Calculated properties

| Compound | Space group | Case | Method | Remark | Result |
|---|---|---|---|---|---|
| Ba3SrZn8Al2Sn6 | No. 42 | - | PET-MAD-S 1.6 (machine-learned potential) | - | B_0 50 GPa |
| Nb-Pd compound Nb3Pd | No. 65 | - | PBEsol+DMFT | - | calculated band gap 0.0 eV |
| lanthanum diarsenide (LaAs2) | No. 14 | (001) face, 5.1 Å thin film | PBEsol | - | surface energy σ 1.0 J/m² |
| In7As2Sb5 | No. 1 | - | HSE12s | doubtful: the step to a band edge, which was taken from another method's bands, may not hold here | calculated electronic gap between occupied and empty levels 0.145 eV |
| Hf-Fe-In compound Hf3Fe2In | No. 123 | neutral hafnium self-interstitial (Hf_i), supercell size: 24 atoms, reference: pure elements | MS-B86bl | doubtful: it includes the strain energy of another functional's geometry | formation energy E_f 7.3 eV |
| Y4CN | Imma | (110) surface, 5.0 Å film | HSE06 | - | WF 2.5 eV |
| KNaTeBr6 | No. 149 | (11-20) face, 7.3 Å thin film | HSE06 | - | calculated minimum vertical band gap 2.977 eV |
| Cd2Pb4Sn6Te10SeS | P1 | - | PBEsol | - | crystal density 7.266 g/cc; mean nearest-neighbour distance 2.980 Å; cell length a 8.761 Å; b lattice parameter 9.760 Å; c-axis lattice parameter 9.892 Å; mean separation ⟨d⟩ between selenium and its 6 closest neighbors 3.009 Å |
| Hg7STe6 | No. 119 | neutral mercury on the tellurium site (Hg_Te) (site 3 of 3), calculated in a cell of 28 atoms | HSE06 | doubtful: the moment doesn't fit the electron count, so bands are partly filled on this k-mesh | calculated electronic gap between occupied and empty levels 0.000 eV; total spin moment m_s of the cell 1.25 Bohr magnetons; maximum local spin moment 0.074 Bohr magnetons |
| Y-Nb-Pd compound YNb2Pd9 | No. 123 | neutral niobium on the palladium site (Nb_Pd) (site 3 of 4), supercell size: 24 atoms, reference: pure elements | r²SCAN+D3(BJ) | - | formation energy E_f 0.0 eV |
| Cs2RbK2CuSb2 | No. 166 | neutral rubidium vacancy defect (Vac_Rb), calculated in a cell of 32 atoms | r2SCAN | - | total spin moment m_s of the cell 0.999 Bohr magnetons; maximum local spin moment 0.038 Bohr magnetons |
| Zn7S4Se3 | No. 146 | chlorine-for-selenium substitution (Cl_Se), 1 of 6 replaced | r2SCAN | - | energy of substitution 1.7 eV |